Computed values

With r²SCAN and r²SCAN+rVV10, we obtain for AgIn5S8 [P-42m] an εs of 10.

With r²SCAN, we obtain for tetragonal CaScS2F [P4/nmm] an εs of 18.

With r²SCAN and r²SCAN+rVV10, we obtain for hexagonal MoSe2 [P-6m2] an εs of 13. Measurements on MoSe2 (2H, P63/mmc) find a static permittivity of 17.8 (in the basal plane, infrared reflectivity).

Calculations on hexagonal Y4MnOS6 [P63mc] with r²SCAN and HSE06 yield an εs of 21.

Calculations on triclinic BaAg2GeSeS3 [P1] with r²SCAN and r²SCAN+rVV10 yield an εs of 12.

With r²SCAN, we obtain for Ca2ZrS4 [Pbam] an εs of 37.

Calculations on monoclinic CaW2O6 [C2/m] with r²SCAN+U and HSE06 yield an εs of 15.

With r²SCAN and r²SCAN+rVV10, we obtain for orthorhombic YAgBi2S5 [Cmc21] an εs of 34.

With r²SCAN and r²SCAN+rVV10, we obtain for Mg2Cd3TeS4 [I-4m2] an εs of 8.

Calculations on monoclinic Sr2BiAuO6 [C2/m] with r²SCAN yield an εs of 15.

Calculations on triclinic CsGd(CO3)2 [P-1] with r²SCAN and HSE06 yield an εs of 8.

Calculations on MgInAlO4 [P4122] with r²SCAN yield an εs of 10.

Calculations on Sr3CuIrO6 [C2/c] with r²SCAN and HSE06 yield an εs of 12.

Calculations on orthorhombic ZnInON [Pca21] with r²SCAN yield an εs of 12.

Calculations on cubic Ba2ZnRhO6 [Fm-3m] with r²SCAN and HSE06 yield an εs of 32.

With r²SCAN, we obtain for KSbO2 [C2/c] an εs of 10.